Simulation summary

sapphire (Al2O3), H atom occupying an O lattice site, -1 charge state, H relaxes to an interstitial-like position next to the vacated site / r²SCAN + T-matrix (remark: not checked against measurements; the defect's scattering is probably a little low; a charged defect's resonance can depend on the cell's size) / lowest resonance frequency of phonon scattering from scattering phase shifts, sharp and broad resonances alike 4.0 THz
(110) superlattice composed of the perovskites BaTiO3 and CaTiO3, 1 and 1 cation planes in turn, stress-free, space group Amm2, pseudocubic axes a ≤ b / r²SCAN+rVV10 (remark: not checked against measurements; functionals give different forms of the perovskite cell) / lattice parameter a 3.832 Å / b 4.230 Å / length of lattice vector c 3.842 Å / V per formula unit 62.28 Å3 / average cation–anion–cation bond angle between linked octahedra 162.7 °
MoC in P-6m2, vacancy-mediated Mn diffusion, Mo-site substitutional–vacancy pair, vacancy also on the Mo site / PBEsol on r²SCAN geometries (remark: not checked against measurements) / Eb(solute–vacancy), with Eb > 0 for attraction 0.11 eV
amorphous indium gallium zinc oxide with an atomic ratio of In:Ga:Zn = 1:4:1, O atom (bonded to 2 In and 1 Ga at 1.86 to 2.10 Å), quenched structure 8, no defects / r2SCAN (remark: such values missed their lab check; a learned potential made the glass) / ¹⁷O C_Q 6.55 MHz / electric-field-gradient (EFG) asymmetry η 0.57
an In vacancy near the interface of HfO2 on In-terminated InAs(001), 3.5 Å into the InAs from interface 2, the lower cation-terminated (001) face of InAs against HfO2, at a site bonded to 4 As / HISS (remark: one site in one model; one charge is only metastable; the defect moves or rebonds away from this site; the same calculation in HSE06 missed its lab check) / thermodynamic charge-state transition energy (+1/0) from the valence band top of InAs 1.14 eV
formation of H2SO4 and GeH(OH)2(OGeH3) from S(O)2(OH)(OOH) and GeH(OH)2(GeH3) in aqueous solution, 1 mol dm⁻³ in pure water, undissociated forms, no explicit solvent / ωB97M-V/C-PCM//B3LYP-D4 (remark: checked against only a few measurements) / ΔG at 25 °C -395.3 kJ/mol
amorphous Ga-Zn-O with Ga:Zn = 1:5, O atom (bonded to 4 Zn at 1.94 to 1.97 Å), quenched structure 3, no defects / HSE06 on r²SCAN geometries (remark: such values missed their lab check; a learned potential made the glass) / ¹⁷O C_Q 1.77 MHz
β-Si3N4(0001) functionalized with 6.0 NH2 and 6.0 NH per square nanometer, reaction N-H* + B(OiPr)3 → N-B(OiPr)2* + iPrOH (first ligand exchange), 1.50 nm² surface cell / HSE06-D3(BJ)//r²SCAN+rVV10 / vacuum-referenced LUMO level of the slab after the step and desorption of any gaseous product -0.76 eV
COOH on F/Rh(111) at an F precoverage of 9.9 atoms/nm², 1.01 nm² surface supercell / optB88-vdW//rev-vdW-DF2 (remark: the same calculation in rev-vdW-DF2 missed its lab check on clean surfaces) / formation energy referenced to gas-phase H2O, CH4 and H2 1.05 eV / ΔΔE_ads vs. clean surface (positive = weaker binding) -0.03 eV
2H-AlN, complex formed by a native N interstitial and a Sc atom occupying an Al lattice site, charge 0, spin 1/2, about Cs symmetry, nucleus: Al with 4 N at 1.87 to 1.90 Å, 4.57 Å from the atom with the most spin, mean of 2 alike / PBEsol on HSE06 geometries (remark: rough, as it's sensitive to the k-mesh; the isotropic part lacks core polarization) / ²⁷Al isotropic hyperfine coupling constant 6.04 MHz / axial part b of the aluminum-27 hyperfine interaction (A∥ = A_iso + 2b) 0.44 MHz
diamond cubic Si, complex formed by substitutional Pt and substitutional B, ground-state configuration in each charge state / HSE06 / change in defect formation energy at -1.5% volumetric strain under hydrostatic deformation, charge state 0 -193 meV / change in defect formation energy at +1.5% volumetric strain under hydrostatic deformation, charge state 0 185 meV / change in defect formation energy at -2% biaxial strain in the (001) plane, most favorable orientation, charge state 0 -414 meV / change in defect formation energy at +2% biaxial strain in the (001) plane, most favorable orientation, charge state 0 250 meV / strain-induced shift in formation energy for the lowest-energy defect orientation, uniaxial stress along [110], -1% strain, q = 0 -105 meV / strain-induced shift in formation energy for the lowest-energy defect orientation, uniaxial stress along [110], +1% strain, q = 0 36 meV
bixbyite Sc2O3, complex formed by a missing Sc atom and an Al atom occupying a Sc lattice site, charge 0, C1 symmetry, local vibrational mode: the highest of 2 found about its light atoms, mainly a stretch of O-O / HSE06 at r²SCAN's lattice (remark: its lab check passed, but had no case like this) / harmonic frequency ω 1293 cm-1
amorphous In-Ga-O with In:Ga = 3:1, In atom (bonded to 6 O; 2.82 Å from the defect) at interstitial H (charge +1; as a hydroxyl; nearest metals In at 2.4 Å, In at 2.4 Å, In at 2.8 Å, In at 2.9 Å and In at 2.9 Å) / HSE06 on r²SCAN geometries (remark: such values missed their lab check, which had only other elements; a learned potential made the glass) / ¹¹⁵In NQCC (C_Q) 266 MHz
single Si atom on suspended monolayer h-BN with a tetravacancy formed by removing one N and its three nearest neighbours, its 6 edge atoms substituted by O / rev-vdW-DF2 on r²SCAN+rVV10 geometries (remark: barely checked against measurements) / adsorption energy E_ads at the most favourable site (referenced to the free atom, positive means bound) 0.83 eV / change in adsorption energy from the pristine sheet to the deepest site, negative if more strongly bound -0.06 eV
V_O + H near the interface of a-ZrO2 on a-Al2O3, depth in a-Al2O3 = 0.1 Å, relative to interface 1 / r2SCAN (remark: one site in one model; the defect moves or rebonds away from this site; a lower structure may be missing; the passivant doesn't stay bonded at the defect; includes a wider rearrangement of the stack; not checked against measurements) / passivation reaction energy referenced to H2 molecules, with the Fermi level at mid-gap of amorphous ZrO2 (negative = exothermic) -0.17 eV
polar o-Hf0.5Zr0.5O2 co-doped with cation-site Y (3.12%) and anion-site F (1.56%), cell and ions relaxed to zero stress, single Zr16Hf15YO63F SQS cell / PBEsol (remark: not checked against measurements) / mean electronic dielectric constant 5.27
substrate-free Hf0.5Zr0.5O2 film with a thickness of 8 cation layers, cut parallel to the (011) plane of the polar Pca21 crystal, polar axis ∥ c, Hf–Zr alternating planes, -3% biaxial strain, 1(OH⁻ on +P face + H⁺ on −P face) per 35 Å² / r²SCAN on r²SCAN+rVV10 geometries (remark: not checked against measurements; the bare film is only metastable; it may have no barrier to the lower form; only metastable) / ΔE per surface charge pair added by H2O uptake, vs. the bare slab (negative if favorable) -4.287 eV
decomposition of surface-bound CH3CH(CH3)NCHCHNC(CH3)CH3 to surface-bound CH3C(CH3)NCHCH and CH3CH(CH3)N on aluminum-terminated Ni2Al3(10-11) / RPBE//rev-vdW-DF2 (remark: not checked against measurements) / ΔrE for separately adsorbed species -0.54 eV
the aqueous cleavage of the Hf-O bond of Hf(OH)3-OHf(OH)3 (a cluster model of HfO2) by HF2⁻ with NH4⁺, 3 further explicit waters, etchant at 1 mol/L, its parts already together, a path on which the metal first binds the new group / LC-ωPBE-D3(BJ)/SMD//B3LYP-D4 (remark: this method missed its lab check; no saddle was found, so a constrained structure stands in for it; includes the metal's uptake of water; the metal may hold too few waters; forms with a further bridge, which can be much lower, were left out) / Gibbs free energy of the first transition state (Hf-F bond formation) relative to the separated reactants at 25 °C -77.0 kJ/mol
monoclinic ZrO2 in P21/c, Cl atom occupying an O lattice site, 3-fold Zr-coordinated O site, mean distance 2.09 Å, total magnetic moment 0 μB for q = +3 and 1 μB for q = +2, metastable configuration for q = +2 / DD-r²SCAN (remark: it has rearranged away from the named sites; the same atoms are lower as another defect; one charge is never the lowest (negative U); the host also self-traps holes; such values missed their lab check) / vertical photoionization energy for hole emission from charge state +3 4.57 eV
gaseous HfCl2, name: hafnium dichloride / binary-encounter-Bethe (BEB) theory on G0W0 levels//ωB97X-D3(BJ) (remark: not checked against measurements) / electron collisional ionisation rate coefficient in a Maxwellian plasma with kT_e = 2 eV 7.6e-16 m³/s / electron collisional ionisation rate coefficient in a Maxwellian plasma with kT_e = 3 eV 4.6e-15 m³/s / electron collisional ionisation rate coefficient in a Maxwellian plasma with kT_e = 5 eV 2.4e-14 m³/s / electron collisional ionisation rate coefficient in a Maxwellian plasma with kT_e = 10 eV 1e-13 m³/s
amorphous In-Ga oxide (In:Ga = 1:5), defect-free / r²SCAN with semicore states (remark: such values missed their lab check, which had only other elements; a learned potential made the glass) / average absolute indium-115 quadrupole coupling constant C_Q (mean of 8 quenched samples) 236 MHz / ¹¹⁵In ⟨abs(C_Q)⟩ (min over 8 quenched cells) 193 MHz / maximum over 8 quenched structures of the average absolute quadrupolar coupling C_Q for ¹¹⁵In 262 MHz / 1σ dispersion of the mean absolute C_Q(¹¹⁵In) over 8 quenched samples 23 MHz
Ge-Ge bond cleavage in Ge(GeH3)(OH)2-GeH3 (a cluster model of germanium) by HF2⁻ in aqueous solution, plus 4 explicit H2O, etchant conc. 1 M, proceeding associatively / PBE0-D3(BJ)/SMD//B3LYP-D4 (remark: this method missed its lab check; ωB97M-V's barriers for Ge and SiGe are far above those from measured etch rates) / Gibbs free energy barrier at 25 °C (largest rise from the reactants or any preceding minimum) 113.0 kJ/mol / log10 of the reaction rate per bond in 1/s from the Eyring equation at 25 °C with 1 M etchant -7.0
B diffusion along the Σ7 (21-30)[0001] symmetric tilt grain boundary in hcp Ru / PBEsol (remark: the same calculation in r2SCAN missed its lab check) / solute segregation energy from the preferred site in bulk ruthenium (negative for binding) -2.08 eV
amorphous In-Zn-O with In:Zn = 1:2, O atom (bonded to 4 In; 2.67 Å from the defect) at an O vacancy (charge +2; the missing O was bonded to 2 In and 2 Zn; nearest metals Zn at 2.1 Å, Zn at 2.3 Å, In at 2.4 Å, In at 2.4 Å and Zn at 2.8 Å) / HSE06 on r²SCAN geometries (remark: such values missed their lab check; a learned potential made the glass; includes a lasting rearrangement of the glass) / ¹⁷O C_Q 1.88 MHz
β-Ga2O3, complex formed by interstitial Li and a Zn atom occupying a Ga lattice site, charge +1, spin 1/2, on the Ga site with 4 O at a mean 1.84 Å, about C1 symmetry, nucleus: Ga with 4 O at 1.82 to 1.89 Å, 3.24 Å from the atom with the most spin / DD-PBE0 on HSE06 geometries / ⁶⁹Ga nuclear quadrupole coupling eQV_zz/h 24.8 MHz / spin density integrated over the atom's Voronoi cell -0.003 electrons
H-terminated Ge(100)-(2×1) (one H per dimer atom), band of the N-C stretch of CH3 bonded to N (mixed with the N-C stretch of CH2 bonded to C and N; C-C stretch of CH3 bonded to C; the higher in wavenumber of 2 such; 2 modes per cell) at the reacting site after the step Ge-H* + Hf(NEtMe)4 → Ge-Hf(NEtMe)3* + HNEtMe, 1.3 nm² supercell / r²SCAN+rVV10 (remark: the product may have lower forms) / harmonic wavenumber of the lowest mode in the band 1143 cm-1 / harmonic wavenumber of the highest mode in the band 1150 cm-1
SiO2(101) (α-cristobalite, 4.9 single silanols/nm²), band of the Si-O stretch of OH bonded to Si (mixed with the motion of the slab's own bonds; the higher in wavenumber of 2 such; 2 modes per cell) at the reacting site before the step O-HfCl3* + glycol → O-HfCl2(OCH2CH2OH)* + HCl (earlier: HfCl4 binds at O-H and loses Cl as HCl), 1.6 nm² supercell / PBEsol (remark: not checked against measurements; rough, from few k-points) / IR intensity per cell summed over both in-plane directions 130 km/mol
AlSb in F-43m, Sb primary knock-on atom (PKA), E_PKA = 17.2 eV, one run, T = 0 K, 144 atoms, CN = 4 (Al), initial velocity along [-0.2 -1 -0.57], 29° off the PKA→bonded neighbor vector, impact parameter b = 1.3 Å to Al 2.3 Å ahead / r²SCAN molecular dynamics / E_kin of the PKA at 75.99 fs 2.62 eV / E_kin of the PKA at 117.63 fs 1.21 eV / E_kin of the PKA at 171.2 fs 0.29 eV / E_kin of the PKA at 258.86 fs 0.31 eV / E_kin of the PKA at 385.47 fs 0.73 eV / E_kin of the PKA at 577.49 fs 1.04 eV
amorphous Ga-Zn-O with Ga:Zn = 1:1, H atom (of a hydroxyl; nearest O at 0.976 and 2.14 Å; its O has Zn at 1.92 Å (which has 4 O), Zn at 2.11 Å (4 O), Zn at 2.21 Å (4 O)) at interstitial H (charge +1; as a hydroxyl; nearest metals Zn at 2.4 Å, Zn at 2.4 Å, Zn at 2.4 Å, Zn at 2.7 Å and Ga at 2.7 Å) / HSE06 on r²SCAN geometries (remark: such values missed their lab check, which had only other elements; a learned potential made the glass) / nuclear quadrupole coupling constant C_Q of ²H 0.268 MHz / electric-field-gradient (EFG) asymmetry η 0.06
GaAs in F-43m, Be on Ga's site at the perfect screw dislocation, Burgers vector 1/2⟨110⟩, line along ⟨110⟩, core structure: glide set, reconstructed with a double period, one defect per 16.0 Å of line / dielectric-dependent r²SCAN hybrid on r²SCAN geometries (remark: the same calculation in r2SCAN missed its lab check in Si) / binding energy to the dislocation in charge state -1 (positive = attractive) 0.14 eV
Rh(CH2CHCH2)(CO)2(ads) → Rh(CH2CHCH)(CO)2(ads) + H(ads) over H-precovered (7.9 per nm²) Al/Rh-terminated RhAl(110), 1.01 nm² surface supercell / rev-vdW-DF2 / C-H separation at the saddle point for the dissociating bond 1.67 Å / imaginary frequency of the transition state (magnitude, rigid slab) 792 cm-1 / net adsorbate charge at the transition state from Bader analysis -0.96 e / ZPE difference between transition state and initial state -0.19 eV